one adsorbed copper atom on the (110) surface of Cu by DFT (PBEsol) (remark: the same calculation in r2SCAN+rVV10 missed its lab check on barriers) → lowest hopping diffusion barrier 0.325 eV, second-lowest directional hopping barrier for surface diffusion 1.345 eV, E_a for exchange with a surface atom 0.390 eV
single Mo atom adsorbed on the Ir(111) surface at a biaxial tensile strain of 1.5% by r2SCAN+rVV10 (remark: not checked against measurements) → lowest hopping diffusion barrier 0.604 eV
lone Mo ad-atom on Co(10-10) by r2SCAN+rVV10 (remark: this method missed its lab check on barriers; functionals disagree on its spin) → lowest hopping diffusion barrier 0.047 eV, second-lowest directional hopping barrier for surface diffusion 0.994 eV, E_a for exchange with a surface atom 0.773 eV
a single Ir adatom on Mo(110), with half a layer of O in threefold hollows (2×1) by rev-vdW-DF2 (remark: the same calculation in r2SCAN+rVV10 missed its lab check on barriers; the adatom is metastable, as it's lower once it enters or rearranges the surface) → lowest hopping diffusion barrier 1.004 eV, second-lowest directional hopping barrier for surface diffusion 1.591 eV
single Cu adatom on the W(110) surface whose outermost layer is one-quarter Zn by DFT (PBEsol) (remark: not checked against measurements; the added element's arrangement is assumed) → lowest hopping diffusion barrier 0.500 eV, E_a for exchange with a surface atom 0.670 eV
a single Cu adatom on Ru(10-10) by RPBE (remark: the same calculation in r2SCAN+rVV10 missed its lab check on barriers; the program warned about an electronic state; the slab's magnetism may be an artefact) → lowest hopping diffusion barrier 0.250 eV, second-lowest directional hopping barrier for surface diffusion 0.650 eV
single Mn adatom on monolayer MoS2 by HSE06//r2SCAN+rVV10 (remark: the same calculation in r2SCAN+rVV10 missed its lab check on barriers; functionals disagree on its spin) → lowest hopping diffusion barrier 0.185 eV
one Rh adatom on Rh(111) with substitutional Ti at x = 0.25 in the first atomic layer by DFT (PBEsol) (remark: not checked against measurements; the added element's arrangement is assumed) → lowest hopping diffusion barrier 0.487 eV
lone Mo ad-atom on Ta(110) by DFT (PBEsol) (remark: the same calculation in r2SCAN+rVV10 missed its lab check on barriers) → lowest hopping diffusion barrier 0.620 eV
single fluorine atom supported on bare α-Al2O3(0001) by rev-vdW-DF2 (remark: the same calculation in r2SCAN+rVV10 missed its lab check on barriers) → lowest hopping diffusion barrier 2.531 eV
a single W adatom on bare θ-TaN(0001), ending in Ta by rev-vdW-DF2 (remark: the same calculation in r2SCAN+rVV10 missed its lab check on barriers) → lowest hopping diffusion barrier 0.333 eV
lone Al ad-atom on Au(111) by RPBE (remark: the same calculation in r2SCAN+rVV10 missed its lab check on barriers) → lowest hopping diffusion barrier 0.053 eV, E_a for exchange with a surface atom 0.050 eV